Simulation summary

r²SCAN+rVV10 predicts that ordered Cs2Te0.8Se0.2 [I4/m] has an electrons per atom (filled shells, Cs 5p) of 6.0, a band centre from the valence band top (filled shells, Cs 5p) of -8.53 eV, an electrons per atom (filled shells, Te 5s) of 1.9, a band centre from the valence band top (filled shells, Te 5s) of -8.80 eV, an electrons per atom (filled shells, Te 5p) of 5.4 and a band centre from the valence band top (filled shells, Te 5p) of -0.29 eV.

r2SCAN predicts that ordered Nb3In0.5Al0.5 [Pm-3] has an electrons per atom (filled shells, Nb 4d) of 4.3, a band centre from the Fermi level (filled shells, Nb 4d) of -1.80 eV, an electrons per atom (filled shells, In 5s) of 1.0, a band centre from the Fermi level (filled shells, In 5s) of -6.59 eV, an electrons per atom (filled shells, In 5p) of 2.3 and a band centre from the Fermi level (filled shells, In 5p) of -2.62 eV.

r2SCAN gives LiPSe2 [Cc] an electrons per atom (filled shells, P 3p) of 3.0, an electrons per atom (filled shells, Se 4p) of 4.5 and a band centre from the valence band top (filled shells, Se 4p) of -2.64 eV.

r²SCAN+rVV10 predicts that CaLaPS [R3m] has an electrons per atom (filled shells, La 5d) of 1.9, an electrons per atom (filled shells, La 4f) of 0.2, a band centre from the valence band top (filled shells, La 4f) of -1.00 eV, an electrons per atom (filled shells, P 3p) of 4.3, a band centre from the valence band top (filled shells, P 3p) of -0.80 eV and an electrons per atom (filled shells, S 3p) of 5.0.

r2SCAN predicts that BaCuF6 (barium copper fluoride) [P-1] has an electrons per atom (filled shells, Ba 5p) of 6.0, a band centre from the valence band top (filled shells, Ba 5p) of -8.81 eV, an electrons per atom (filled shells, Cu 3d) of 8.6, a band centre from the valence band top (filled shells, Cu 3d) of -4.24 eV, an electrons per atom (filled shells, F 2p) of 5.6 and a band centre from the valence band top (filled shells, F 2p) of -2.04 eV.

r2SCAN predicts that MgPdPt4As (magnesium palladium platinum arsenide) [P4/mmm] has an electrons per atom (filled shells, Pd 4d) of 9.4, a band centre from the Fermi level (filled shells, Pd 4d) of -2.65 eV, an electrons per atom (filled shells, Pt 5d) of 9.0, a band centre from the Fermi level (filled shells, Pt 5d) of -3.11 eV, an electrons per atom (filled shells, As 4s) of 1.6 and a band centre from the Fermi level (filled shells, As 4s) of -12.52 eV.

r²SCAN+U gives ScV2O6 [Cm] an electrons per atom (filled shells, Sc 3d) of 1.1, a band centre from the valence band top (filled shells, Sc 3d) of -4.19 eV, an electrons per atom (filled shells, V 3d) of 2.9, a band centre from the valence band top (filled shells, V 3d) of -4.53 eV, an electrons per atom (filled shells, O 2p) of 4.8 and a band centre from the valence band top (filled shells, O 2p) of -3.99 eV.

r²SCAN+rVV10 predicts that Rb3Dy3PaS8 (rubidium dysprosium protactinium sulfide) [R-3m] has an electrons per atom (filled shells, S 3p) of 4.8 and a band centre from the valence band top (filled shells, S 3p) of -3.51 eV.

r2SCAN predicts that the Co-Ir compound Co7Ir3 [Amm2] has an electrons per atom (filled shells, Co 3d) of 7.7, a band centre from the Fermi level (filled shells, Co 3d) of -2.97 eV, an electrons per atom (filled shells, Ir 5d) of 8.0 and a band centre from the Fermi level (filled shells, Ir 5d) of -3.65 eV.

r2SCAN gives BaRhPdAs2 (barium rhodium palladium arsenide) [I-4m2] an electrons per atom (filled shells, Ba 5p) of 6.0, a band centre from the Fermi level (filled shells, Ba 5p) of -14.03 eV, an electrons per atom (filled shells, Rh 4d) of 8.4, a band centre from the Fermi level (filled shells, Rh 4d) of -2.80 eV, an electrons per atom (filled shells, Pd 4d) of 9.3 and a band centre from the Fermi level (filled shells, Pd 4d) of -3.79 eV.

r2SCAN gives PrMo2SbO9 [C2/c] an electrons per atom (filled shells, Sb 5p) of 1.5, a band centre from the valence band top (filled shells, Sb 5p) of -3.11 eV, an electrons per atom (filled shells, O 2p) of 4.8 and a band centre from the valence band top (filled shells, O 2p) of -2.54 eV.

r2SCAN gives CsK2(O2)3 [P6/mmm] an electrons per atom (filled shells, Cs 5p) of 5.9, a band centre from the valence band top (filled shells, Cs 5p) of -8.80 eV, an electrons per atom (filled shells, K 3p) of 6.0, a band centre from the valence band top (filled shells, K 3p) of -13.47 eV, an electrons per atom (filled shells, O 2p) of 4.2 and a band centre from the valence band top (filled shells, O 2p) of -4.50 eV.

r2SCAN gives Na2CaLaF8 (sodium calcium lanthanum fluoride) [Pmmm] an electrons per atom (filled shells, La 5d) of 0.9, a band centre from the Fermi level (filled shells, La 5d) of -2.10 eV, an electrons per atom (filled shells, La 4f) of 0.2, a band centre from the Fermi level (filled shells, La 4f) of -1.22 eV, an electrons per atom (filled shells, F 2p) of 5.6 and a band centre from the Fermi level (filled shells, F 2p) of -1.37 eV.

r2SCAN predicts that UPuNiPt [F-43m] has an electrons per atom (filled shells, U 6d) of 2.8, a band centre from the Fermi level (filled shells, U 6d) of -3.16 eV, an electrons per atom (filled shells, U 5f) of 3.0, a band centre from the Fermi level (filled shells, U 5f) of -1.23 eV, an electrons per atom (filled shells, Pu 6d) of 2.6 and a band centre from the Fermi level (filled shells, Pu 6d) of -2.88 eV.

r2SCAN gives Gd3Bi2O8 (gadolinium bismuth oxide) [Cm] an electrons per atom (filled shells, Gd 5d) of 1.2, a band centre from the valence band top (filled shells, Gd 5d) of -3.37 eV, an electrons per atom (filled shells, Gd 4f) of 7.1, a band centre from the valence band top (filled shells, Gd 4f) of -3.28 eV, an electrons per atom (filled shells, Bi 6s) of 1.6 and a band centre from the valence band top (filled shells, Bi 6s) of -8.80 eV.

r2SCAN gives Sc4HfIn5 [P4/mmm] an electrons per atom (filled shells, In 5p) of 2.4 and a band centre from the Fermi level (filled shells, In 5p) of -2.68 eV.